Computed values

Within r2SCAN meta-GGA, ThOS (thorium oxysulfide) [P4/nmm, tetragonal] is found to have a one-dimensional r.m.s. amplitude of vibration of thorium atoms at 0 K of 0.027 Å, a one-dimensional r.m.s. amplitude of vibration of oxygen atoms at 0 K of 0.054 Å and a one-dimensional r.m.s. amplitude of vibration of sulfur atoms at 0 K of 0.049 Å.

Holes in tetragonal rubidium hexabromotellurate [I4/m, tetragonal] was studied in HSE06 with spin–orbit coupling, where its thermoelectric power (TEP) at 600 K with doping of 1e+18 per cubic centimetre equals 729 μV/K, its thermoelectric power (TEP) at 600 K with doping of 1e+19 per cubic centimetre equals 531 μV/K, its thermoelectric power (TEP) at 600 K with doping of 1e+20 per cubic centimetre equals 332 μV/K and its thermoelectric power (TEP) at 600 K with doping of 1e+21 per cubic centimetre equals 130 μV/K.

Cu2(OH)3Cl (copper oxychloride) [P21/m, monoclinic] was studied in r²SCAN+rVV10, where its avg. on-site spring constant k of Cu equals 218 N/m, its avg. on-site spring constant k of O equals 409 N/m, its avg. on-site spring constant k of H equals 260 N/m and its avg. on-site spring constant k of Cl equals 43 N/m.

Within r²SCAN+U, CoPtF6 [R-3, rhombohedral] (T = 300 K) is found to have a lattice contribution to the thermal conductivity of 9.3 W/m-K, a phonon thermal conductivity of the isotopically pure crystal of 9.3 W/m-K, a κ_ph with boundary scattering for 100 nm grains of 6.4 W/m-K, a lattice contribution to the thermal diffusivity of 3.4 mm²/s, an isochoric heat capacity per unit volume of 2.75 MJ/(m³ K) and a heat-capacity-weighted anharmonic phonon linewidth as a percentage of frequency of 2.4.

Within HSE06 with spin–orbit coupling, holes in BaSiF6 [R-3m] is found to have a thermoelectric power (TEP) at room temperature with doping of 1e+18 per cubic centimetre of 658 μV/K, a thermoelectric power (TEP) at room temperature with doping of 1e+19 per cubic centimetre of 460 μV/K, a thermoelectric power (TEP) at room temperature with doping of 1e+20 per cubic centimetre of 265 μV/K and a thermoelectric power (TEP) at room temperature with doping of 1e+21 per cubic centimetre of 99 μV/K.

ZnBeTe2 [Cm, monoclinic] was studied in r²SCAN+rVV10 and r²SCAN (remark: signs depend on the cell's orientation), where its e11 component of the piezoelectric stress tensor equals 0.12 C/m2, its e12 component of the piezoelectric stress tensor equals -0.03 C/m2, its e13 component of the piezoelectric stress tensor equals 0.03 C/m2, its e15 component of the piezoelectric stress tensor equals 0.11 C/m2, its e24 component of the piezoelectric stress tensor equals 0.00 C/m2 and its e26 component of the piezoelectric stress tensor equals -0.04 C/m2.

Within HSE06 hybrid DFT, BaSrPtO3 [C2/m, monoclinic] is found to have a high-frequency dielectric constant of 4.87, a n of 2.21, a birefringence of 0.214, a sub-bandgap reflectance of 0.141 and an α_e of 13.3 Å³ per formula unit.

Ag2BiZnF8 [P2/m, monoclinic] was studied in r2SCAN meta-GGA (remark: has imaginary modes; may be too low, without LO-TO splitting), where its highest lattice vibrational frequency equals 425 cm^-1.

CeHf7O16 [P-1, triclinic] (T = 600 K) was studied in r2SCAN meta-GGA, where its median phonon mean free path for heat conduction equals 13 nm, its median phonon group velocity (heat-carrying modes) equals 2.8 km s⁻¹ and its thermal-conductivity-weighted median phonon lifetime equals 4.2 ps.

Within r²SCAN+rVV10, Sr5As2OSe [Cmc21, orthorhombic] (T = 300 K) is found to have a median phonon mean free path for heat conduction of 11 nm, a median phonon group velocity (heat-carrying modes) of 1.8 km s⁻¹ and a thermal-conductivity-weighted median phonon lifetime of 6.0 ps.

Within r2SCAN meta-GGA, Sr2CuO2Br [R-3m, rhombohedral] (T = 600 K) is found to have a lattice contribution to the thermal conductivity along a within one grain of size 100 nm of 2.1 W/m-K, a phonon thermal conductivity in the b direction inside one 100 nm grain of 2.1 W/m-K and a c-axis κ_ph within one 100 nm crystallite of 1.9 W/m-K.

Na3AgO2 [Ibam, orthorhombic] (T = 300 K) was studied in r2SCAN meta-GGA, where its wavenumber below which modes carry 50% of the heat in a polycrystal with 100 nm grains equals 69 cm^-1 and its wavenumber below which modes carry 90% of the heat in a polycrystal with 100 nm grains equals 228 cm^-1.

Within r²SCAN+U, Na2CoGeO4 [Pmn21, orthorhombic] (T = 600 K) is found to have a lattice contribution to the thermal conductivity of 4.6 W/m-K, a phonon thermal conductivity of the isotopically pure crystal of 4.6 W/m-K, a κ_ph with boundary scattering for 100 nm grains of 3.7 W/m-K, a lattice contribution to the thermal diffusivity of 1.6 mm²/s, an isochoric heat capacity per unit volume of 2.90 MJ/(m³ K) and a heat-capacity-weighted anharmonic phonon linewidth as a percentage of frequency of 4.0.

Within r2SCAN meta-GGA, SrPd(PO4)2 [C2/c, monoclinic] (T = 300 K) is found to have a lattice contribution to the thermal conductivity along a within one grain of size 100 nm of 1.7 W/m-K, a phonon thermal conductivity in the b direction inside one 100 nm grain of 3.5 W/m-K and a c-axis κ_ph within one 100 nm crystallite of 2.1 W/m-K.

CeHf3O8 [P1, triclinic] (T = 600 K) was studied in r2SCAN meta-GGA, where its lattice thermal conductivity κ_L in the a direction equals 2.8 W/m-K, its κ_ph ∥ b equals 3.0 W/m-K and its lattice part of the thermal conductivity along c equals 2.8 W/m-K.

Within HSE06 with spin–orbit coupling, electrons in Ta2O5 (tantalum pentoxide) [C2/m, monoclinic] is found to have a maximum S²σ/τ at room temperature for abs(S) ≥ 100 μV/K of 6.1 ×10¹⁰ W/(m K² s) and a maximum S²σ/τ at 600 K for abs(S) ≥ 100 μV/K of 32 ×10¹⁰ W/(m K² s).